First-principles data

formula & symmetry & method & result \\
\hline
YZr$_2$Ru & Immm & r2SCAN & ⟨q$_{Bader}$⟩(Y) 1.41 e; ⟨q$_{Bader}$⟩(Zr) 0.45 e; ⟨q$_{Bader}$⟩(Ru) -2.32 e \\
Ca$_3$Ag$_3$Zn$_2$ & Cmcm & r2SCAN & ⟨q$_{Bader}$⟩(Ca) 1.37 e; ⟨q$_{Bader}$⟩(Ag) -1.10 e; ⟨q$_{Bader}$⟩(Zn) -0.41 e \\
GdAg$_6$O$_8$Cl & Fm$\bar{3}$m & r2SCAN & ⟨q$_{Bader}$⟩(Ag) 1.05 e; ⟨q$_{Bader}$⟩(Gd) 2.22 e; ⟨q$_{Bader}$⟩(Cl) -0.76 e; ⟨q$_{Bader}$⟩(O) -0.97 e \\
Ag$_3$HfCl$_8$ & C222 & r²SCAN+rVV10 & ⟨q$_{Bader}$⟩(Ag) 0.72 e; ⟨q$_{Bader}$⟩(Hf) 2.50 e; ⟨q$_{Bader}$⟩(Cl) -0.58 e \\
C$_{12}$H$_{18}$CdN$_2$O$_6$ & C2/c & r²SCAN+rVV10 & ⟨q$_{Bader}$⟩(N) -0.68 e; ⟨q$_{Bader}$⟩(H) 0.10 e; ⟨q$_{Bader}$⟩(Cd) 1.38 e; ⟨q$_{Bader}$⟩(C) 0.40 e; ⟨q$_{Bader}$⟩(O) -1.10 e \\
Sc$_6$Mg$_5$Bi & Cmmm & r2SCAN & ⟨q$_{Bader}$⟩(Sc) 0.94 e; ⟨q$_{Bader}$⟩(Mg) -0.67 e; ⟨q$_{Bader}$⟩(Bi) -2.24 e \\
La$_2$PdZn$_7$ & P$\bar{4}$m2 & r2SCAN & ⟨q$_{Bader}$⟩(La) 1.52 e; ⟨q$_{Bader}$⟩(Pd) -0.86 e; ⟨q$_{Bader}$⟩(Zn) -0.31 e \\
Hf5CuSn3 & P63/mcm & r2SCAN & ⟨q$_{Bader}$⟩(Hf) 1.17 e; ⟨q$_{Bader}$⟩(Cu) -1.24 e; ⟨q$_{Bader}$⟩(Sn) -1.54 e \\
orthorhombic Co3P2Sm & Pmmn, No. 59 & r2SCAN & ⟨q$_{Bader}$⟩(Sm) 1.54 e; ⟨q$_{Bader}$⟩(Co) 0.03 e; ⟨q$_{Bader}$⟩(P) -0.82 e \\
CaPdZn & Pnma & r2SCAN & ⟨q$_{Bader}$⟩(Ca) 1.37 e; ⟨q$_{Bader}$⟩(Pd) -1.24 e; ⟨q$_{Bader}$⟩(Zn) -0.13 e \\
Cd(HF)(AsF$_6$)$_2$ & P2$_1$/c & r2SCAN & ⟨q$_{Bader}$⟩(Cd) 1.62 e; ⟨q$_{Bader}$⟩(As) 3.27 e; ⟨q$_{Bader}$⟩(H) 0.76 e; ⟨q$_{Bader}$⟩(F) -0.69 e \\
half-Heusler VRuSb & - & r2SCAN & ⟨q$_{Bader}$⟩(V) 1.12 e; ⟨q$_{Bader}$⟩(Ru) -1.10 e; ⟨q$_{Bader}$⟩(Sb) -0.02 e \\
PmO(OH) & P2$_1$/m & r2SCAN & ⟨q$_{Bader}$⟩(Pm) 2.20 e; ⟨q$_{Bader}$⟩(O) -1.37 e; ⟨q$_{Bader}$⟩(H) 0.55 e \\
HfZrTiNi$_2$Pd$_2$As$_4$ & Pm & r2SCAN & ⟨q$_{Bader}$⟩(Hf) 1.78 e; ⟨q$_{Bader}$⟩(Zr) 1.63 e; ⟨q$_{Bader}$⟩(Ti) 1.42 e; ⟨q$_{Bader}$⟩(Ni) -0.15 e; ⟨q$_{Bader}$⟩(Pd) -0.46 e; ⟨q$_{Bader}$⟩(As) -0.91 e \\
Cs$_3$BSe$_3$O$_{12}$ & P2$_1$/c & r2SCAN & ⟨q$_{Bader}$⟩(Cs) 0.92 e; ⟨q$_{Bader}$⟩(B) 2.44 e; ⟨q$_{Bader}$⟩(Se) 2.92 e; ⟨q$_{Bader}$⟩(O) -1.16 e \\
YCoAl$_4$ & Pmma & r2SCAN & ⟨q$_{Bader}$⟩(Y) 1.51 e; ⟨q$_{Bader}$⟩(Co) -4.47 e; ⟨q$_{Bader}$⟩(Al) 0.74 e \\
Cu$_2$MnAsO$_6$ & P1 & r²SCAN+U & ⟨q$_{Bader}$⟩(Cu) 1.25 e; ⟨q$_{Bader}$⟩(Mn) 1.85 e; ⟨q$_{Bader}$⟩(As) 2.84 e; ⟨q$_{Bader}$⟩(O) -1.20 e \\
Cu2InGaS4 & I-42m & r2SCAN & ⟨q$_{Bader}$⟩(Cu) 0.52 e; ⟨q$_{Bader}$⟩(In) 1.33 e; ⟨q$_{Bader}$⟩(Ga) 1.29 e; ⟨q$_{Bader}$⟩(S) -0.92 e \\
La$_3$In$_2$Al$_2$ & C2/m & r2SCAN & ⟨q$_{Bader}$⟩(La) 1.30 e; ⟨q$_{Bader}$⟩(In) -1.32 e; ⟨q$_{Bader}$⟩(Al) -0.63 e \\
FrCuCl$_3$ & C2/c & r²SCAN+rVV10 & ⟨q$_{Bader}$⟩(Fr) 0.89 e; ⟨q$_{Bader}$⟩(Cu) 1.01 e; ⟨q$_{Bader}$⟩(Cl) -0.63 e \\
Ra2HgSb2 & Ibam & r²SCAN+rVV10 & ⟨q$_{Bader}$⟩(Ra) 1.35 e; ⟨q$_{Bader}$⟩(Hg) -0.32 e; ⟨q$_{Bader}$⟩(Sb) -1.19 e \\
FeAsTe & P21/c & r2SCAN & ⟨q$_{Bader}$⟩(Fe) 0.27 e; ⟨q$_{Bader}$⟩(As) -0.20 e; ⟨q$_{Bader}$⟩(Te) -0.07 e \\
La$_3$SeS$_2$ & Immm & r²SCAN+rVV10 & ⟨q$_{Bader}$⟩(La) 1.56 e; ⟨q$_{Bader}$⟩(Se) -1.51 e; ⟨q$_{Bader}$⟩(S) -1.59 e \\
Mg$_4$Pd$_3$As & R$\bar{3}$m & r2SCAN & ⟨q$_{Bader}$⟩(Mg) 1.60 e; ⟨q$_{Bader}$⟩(Pd) -1.56 e; ⟨q$_{Bader}$⟩(As) -1.70 e \\
Ni7SiAs2P2 & I4/mmm & r2SCAN & ⟨q$_{Bader}$⟩(Ni) 0.01 e; ⟨q$_{Bader}$⟩(Si) 0.43 e; ⟨q$_{Bader}$⟩(As) -0.07 e; ⟨q$_{Bader}$⟩(P) -0.19 e \\
Cu$_2$Ge$_2$As$_3$P & C2 & r2SCAN & ⟨q$_{Bader}$⟩(Cu) 0.24 e; ⟨q$_{Bader}$⟩(Ge) 0.51 e; ⟨q$_{Bader}$⟩(As) -0.33 e; ⟨q$_{Bader}$⟩(P) -0.52 e \\
CsTl2Cu2F7 & I4/mmm & r²SCAN+U & ⟨q$_{Bader}$⟩(Cs) 0.91 e; ⟨q$_{Bader}$⟩(Tl) 0.87 e; ⟨q$_{Bader}$⟩(Cu) 1.43 e; ⟨q$_{Bader}$⟩(F) -0.79 e \\
RbKF$_3$ & Imma & r2SCAN & ⟨q$_{Bader}$⟩(Rb) 0.91 e; ⟨q$_{Bader}$⟩(K) 0.89 e; ⟨q$_{Bader}$⟩(F) -0.60 e \\
Ba$_{19}$In$_9$N$_9$ & C2/m & r²SCAN+rVV10 & ⟨q$_{Bader}$⟩(Ba) 1.21 e; ⟨q$_{Bader}$⟩(In) -0.78 e; ⟨q$_{Bader}$⟩(N) -1.78 e \\
CeP$_2$S$_6$ & P4$_2$/m & r²SCAN+rVV10 & ⟨q$_{Bader}$⟩(Ce) 1.98 e; ⟨q$_{Bader}$⟩(P) 1.39 e; ⟨q$_{Bader}$⟩(S) -0.79 e \\
Sn3AsTeS & P21/m & r²SCAN+rVV10 & ⟨q$_{Bader}$⟩(Sn) 0.80 e; ⟨q$_{Bader}$⟩(As) -0.76 e; ⟨q$_{Bader}$⟩(Te) -0.63 e; ⟨q$_{Bader}$⟩(S) -1.01 e \\
ZrIn & P4/mmm & r2SCAN & ⟨q$_{Bader}$⟩(Zr) 0.87 e; ⟨q$_{Bader}$⟩(In) -0.87 e \\